Simulation summary

Task: estimate the GGA-PBEsol result for a random distribution of aluminum vacancies in Al3 Nb1 (I4/mmm, tetragonal) (12.0 point defects per 100 sites of the D0₂₂ lattice, corresponding to 16% of the aluminum sites) (remark: the lattice partly rebuilt itself on relaxing; a cell changed shape, which a film might not allow; not fully relaxed).
Answer: typical nearest-neighbor distance d(Nb–Nb) 3.49 Å, typical nearest-neighbor distance from Nb to Al 2.64 Å and typical nearest-neighbor distance d(Al–Al) 2.67 Å